| Crystal | Space group | Case | Method | Result |
|---|---|---|---|---|
| ZnHgBa₂O₄ | P4/mmm, No. 123 | -2% biaxial strain in the (001) plane | MACE-MPA-0 (machine-learned potential) | elastic strain energy 6.865 meV per atom; mean biaxial stress (tension positive) -2.947 GPa |
| GeSi₄C₅ | R3m, No. 160 | on the lattice of SnSi4C5 | HSE06+D3(BJ)-ATM | calculated VBM–CBM gap 2.10 eV |